tetragonal RhNiBaP2 (I-4m2, #119) / r2SCAN / nearest neighbours (Ni–P): 2.30 Å / nearest neighbours (Rh–P): 2.30 Å / nearest neighbours (Ba–P): 3.39 Å
hexagonal InCo3Ge2 (P6/mmm, #191) / r2SCAN / nearest neighbours (Co–Ge): 2.41 Å / nearest neighbours (Co–In): 2.59 Å
orthorhombic Ga3Ru2La (Cmcm, #63) / r2SCAN / nearest neighbours (Ru–Ga): 2.47 Å / nearest neighbours (La–Ga): 3.05 Å
tetragonal SnAuPtPd (I-4m2, #119) / r2SCAN / nearest neighbours (Pd–Au): 2.85 Å / nearest neighbours (Pd–Sn): 2.85 Å / nearest neighbours (Pt–Au): 2.85 Å
tetragonal Ga3InCu4Sr2 (P-4m2, #115) / r2SCAN / nearest neighbours (Cu–Ga): 2.46 Å / nearest neighbours (Cu–In): 2.63 Å / nearest neighbours (Sr–Cu): 3.30 Å
monoclinic ZnNb3Ta6 (P2_1/m, #11) / r2SCAN / nearest neighbours (Ta–Zn): 2.76 Å / nearest neighbours (Ta–Nb): 2.77 Å / nearest neighbours (Ta–Ta): 2.78 Å
hexagonal Mg (P6_3/mmc, #194) / r2SCAN / nearest neighbours (Mg–Mg): 3.17 Å
tetragonal Cu2CsSe2 (I4/mmm, #139) / r2SCAN / nearest neighbours (Cu–Se): 2.46 Å / nearest neighbours (Cs–Se): 3.66 Å